{"formula": "diamond cubic Si", "sg": "Fd-3m", "case": "As on Si's site next to N on Si's site, charge 0, C3v symmetry", "xc": "HSE06 at r2SCAN's lattice", "N–Si separation averaged over 3 neighbours of the defect's nitrogen atom (64-site supercell, single-k-point sampling) [Å]": 1.832}